Simulation summary

B3LYP-D4/C-PCM with 12 explicit outer waters predicts that aqueous [Ti(C3H3O4)2(OH)2(H2O)] (octahedral, singlet, ligand bound by 3 carboxyl O, protonated at carboxyl O ×2; ligand, in any protonation state: malonate) has a d_av(Ti–O_carboxyl) of 2.043 Å, an average Ti–OH bond length of 1.797 Å, an average titanium–water bond length of 2.179 Å, a count of donated hydrogen bonds to outer-sphere water of 5 and a number of hydrogen bonds accepted from outer-sphere water molecules of 7.